compound; symmetry; system; observed; method; remark; result
YSc2In2N5; C2/m; (100) surface, 18.7 Å film; -; PBE; -; work function Φ 4.98 eV
rock-salt LaAs; Fm-3m; -; -; r2SCAN; -; mean density of states in a window of roughly ±0.4 eV centred on E_F 0.095 states/eV per atom
GaAl2B2N5; R3m; -; -; PBE; -; "calculated width of the largest electronic gap close to E_F 2.532 eV; calculated occupied-unoccupied gap 2.532 eV"
MoZrN₂ (112̄0); P6̄m2, #187; 6.0-Å-thick slab; -; PBE; -; work function Φ 3.56 eV
Pb₄SeTe₃; P4/mmm, #123; -; -; LDA; doubtful: it includes the strain energy of another functional's geometry; E_f -0.41 eV/atom
NiCs₂F₆ (110); Fm3̄m, #225; 9.4-Å-thick slab; -; PBE; -; VBM depth below vacuum 7.21 eV
Al₂InP₃; P3m1, #156; neutral aluminum-on-phosphorus antisite defect (next to 1 Al and 3 In), supercell size: 24 atoms, reference: pure elements; -; PBEsol+D3(BJ); doubtful: it includes the strain energy of another functional's geometry; defect formation enthalpy ΔH_f 2.71 eV
rock-salt AgBr; Fm-3m; neutral Cu interstitial, 32-atom cell; -; PBEsol; -; displacement d_max of the most displaced host atom 0.207 Å
SnCu₂S₃ (010); Cc, #9; 17.4-Å-thick slab; -; HSEsol; -; calculated E_gap 0.74 eV
Mo2WO9; Cmmm; -; -; r2SCAN+rVV10; doubtful: the gap is so narrow that the bands may be inverted; hole effective mass (harmonic mean over directions) 1.831 mₑ
Al₄InScN₆; Cm, #8; cadmium substitutional on aluminum (site 2 of 2), 1/12 substitution; -; PBEsol; -; "cell parameter a 5.680 Å; b 9.869 Å; length of lattice vector c 5.141 Å; average of the 4 shortest interatomic distances from the doping site 2.184 Å; change in cell volume per atom 2.525 %"
Cd6SSe3Te2; P3m1; -; -; MACE-MPA-0 (machine-learned potential); -; "C44 11.52 GPa; polycrystalline Poisson's ratio ν (Hill average) 0.343"
SnPb₄S₂Te₃; R3̄m, #166; -; -; PBEsol; doubtful: the gap is so narrow that the bands may be inverted; hole effective mass (harmonic mean over directions) 0.077 mₑ
WNbS₂Se₂; P3m1, #156; neutral missing tungsten atom, periodic cell with 24 atoms; -; GFN1-xTB (tight binding); -; mean density of states in a window of roughly ±0.4 eV centred on E_F 0.802 states/eV per atom
β-cristobalite SiO₂ (110); I4̄2d, #122; 5.3-Å-thick slab; SiO2 (phase not stated): electron affinity 0.9 eV; PBE+D3(BJ); -; conduction band minimum below the vacuum level 3.28 eV
GaBAs₂ (112̄0); P3m1, #156; 9.3-Å-thick slab; -; PBE; -; "mean NN distance 2.203 Å; film thickness (nucleus to nucleus) 8.727 Å; minimum interatomic distance 1.985 Å"
WTe₂; -; molybdenum substitutional on tungsten in a sheet, 1/12 substitution; -; PBE; -; "cell parameter a 3.568 Å; distance between the outermost atomic planes 3.638 Å; average of the 6 shortest interatomic distances from the doping site 2.744 Å; areal strain based on area per atom 0.006 %"
CoMn (110); Pm3̄m, #221; 6.0-Å-thick slab; -; r2SCAN; -; magnetic moment per atom 2.50 Bohr magnetons per atom
BeTe; F-43m; (110) surface, 6.0 Å film; -; PBEsol; -; VBM depth below vacuum 5.43 eV
β-Sn₃N₄ (101̄0); -; 7.6-Å-thick slab; -; LDA; -; work function Φ 6.16 eV
alpha-PbO2-type SnO₂ (001); Pbcn, #60; 10.5-Å-thick slab; SnO2 (P42/mnm): electron affinity 4.8 eV; HSE06@PBE; -; conduction band minimum below the vacuum level 6.43 eV
HfOS; P213; -; -; PBEsol; -; E_f -2.60 eV/atom
YTiGe; P4/nmm; -; -; PBEsol; -; calculated E_gap 0.00 eV
NbTa₃O₁₀; Pm, #6; neutral missing oxygen atom (site 3 of 10), supercell size: 28 atoms, reference: pure elements; -; MACE-MPA-0 (machine-learned potential); -; defect formation enthalpy ΔH_f 5.42 eV
Ga₄N₃As; P3m1, #156; germanium substitutional on arsenic, 1/4 substitution; -; LDA; -; mean density of states in a window of roughly ±0.4 eV centred on E_F 0.104 states/eV per atom
GaInO₃; Cm, #8; neutral missing oxygen atom (site 2 of 6), supercell size: 30 atoms, reference: pure elements; -; PBE+D3(BJ); doubtful: it includes the strain energy of another functional's geometry; defect formation enthalpy ΔH_f 2.20 eV
AlInAsSb (112̄0); P3m1, #156; 13.0-Å-thick slab; -; HSEsol; -; calculated minimum direct band gap 1.390 eV
MoW (110); P4/mmm, #123; 6.7-Å-thick slab; -; PBE; -; "mean NN distance 2.680 Å; film thickness (nucleus to nucleus) 4.371 Å; minimum interatomic distance 2.662 Å"
Mo₃WS₈; Pm, #6; 2D form, 1L nanosheet; -; PBE+D3(BJ); -; "mean NN distance 2.403 Å; distance between the outermost atomic planes 3.143 Å; cell parameter a 3.154 Å; b 10.93 Å"
Al₂CuAg; R3m, #160; -; -; PBE; -; bulk modulus 96 GPa
Zr2CSn MAX phase; P63/mmc; neutral Sn vacancy, 32-atom cell, from the pure elements; -; r2SCAN; -; defect formation enthalpy ΔH_f 2.35 eV
Al₂Ga₃InN₆; Cm, #8; neutral missing gallium atom (site 1 of 3), supercell size: 36 atoms, reference: pure elements; -; MACE-MPA-0 (machine-learned potential); -; defect formation enthalpy ΔH_f 6.27 eV